compound; symmetry; theory; result
FeRhPd; I4mm; r2SCAN meta-GGA; net magnetic moment 1.49 μB per atom
Sb3AsS6; Pmc2_1, no. 26; r²SCAN+rVV10; "electron density of states mass 0.68 m_e; effective density of conduction states at 300 K 1.4e+19 per cm³; distance to the next conduction band 0.12 eV; hole mass 1.7 m_e; hole density of states mass 3.4 m_e; effective density of valence states at 300 K 1.5e+20 per cm³"